Computed values

We ran r²SCAN+rVV10 on an unsupported 8-cation-layer (011) slab cleaved from ferroelectric o-ZrO2 (Pca21) (polar along c, each face carrying 4 H2O per 38 Å² cell, with 1 H⁺ fewer on the positive face and 1 more on the negative face) (remark: not checked against measurements) and found that its average nearest-neighbour bond length in cation plane 1 starting from the polarisation's positive face is 2.123 Å, its average nearest-neighbour bond length in cation plane 2 starting from the polarisation's positive face is 2.158 Å, its average nearest-neighbour bond length in cation plane 3 starting from the polarisation's positive face is 2.148 Å, its average nearest-neighbour bond length in cation plane 4 starting from the polarisation's positive face is 2.149 Å, its average nearest-neighbour bond length in cation plane 5 starting from the polarisation's positive face is 2.148 Å and its average nearest-neighbour bond length in cation plane 6 starting from the polarisation's positive face is 2.150 Å.